| formula | symmetry | experimental value | method | remark | formation energy [eV atom⁻¹] |
|---|---|---|---|---|---|
| TiV3Ru8Ni4 | I4/mmm | - | r2SCAN+rVV10 | - | -0.2 |
| Zr6RuTe2 | P-62m | - | PBEsol | - | -0.6 |
| wurtzite InSb | - | InSb (cubic, F-43m): formation enthalpy -30.5 kJ/mol (298 K) | LDA | - | -0.1 |
| Al<sub>3</sub>Sb<sub>2</sub>As | #63 | - | HSE06 | doubtful: it includes the strain energy of another functional's geometry | -0.1 |